{"formula": "symmetric [1-10] tilt grain boundary on the (221) plane in rutile TiO2", "xc": "GGA-PBEsol", "remark": "not checked against measurements; may depend on the cell's size", "σGB (grain boundary energy) [J/m^2]": 0.936}
{"formula": "Σ7 (111) twist grain boundary in fcc Al", "xc": "RPBE", "remark": "the same calculation in r2SCAN missed its lab check", "σGB (grain boundary energy) [J/m^2]": 0.227}
{"formula": "asymmetric 52.2° grain boundary (5 -11 3)/(-5 -9 7) (Σ31) in bcc Mo", "xc": "RPBE", "remark": "not checked against measurements", "grain boundary formation energy [J/m^2]": 1.82}
{"formula": "Σ61 (11 1 0)[001] symmetric tilt grain boundary in bcc Ta", "xc": "r²SCAN", "remark": "this method missed its lab check", "grain boundary formation energy [J/m^2]": 0.934, "excess volume per unit area [Å]": 0.11}
{"formula": "symmetric Σ13 (510) [001] tilt boundary in face-centered cubic gold", "xc": "GGA-PBEsol", "remark": "the same calculation in r2SCAN missed its lab check", "σGB (grain boundary energy) [J/m^2]": 0.548}
{"formula": "Σ5 (310)[001] symmetric tilt grain boundary in CsCl-type IrAl", "xc": "r²SCAN", "remark": "not checked against measurements", "σGB (grain boundary energy) [J/m^2]": 1.368, "excess volume per unit area [Å]": 0.50}
{"formula": "(10-11) twin boundary in corundum Al2O3", "xc": "r²SCAN", "remark": "not checked against measurements; a lower structure may exist", "σGB (grain boundary energy) [J/m^2]": 1.222, "excess volume per unit area [Å]": 0.10}
{"formula": "asymmetric 21.8° grain boundary (1 -5 3)/(1 -17 5) (Σ21) in fluorite NiSi2", "xc": "GGA-PBEsol", "remark": "not checked against measurements", "grain boundary formation energy [J/m^2]": 1.02}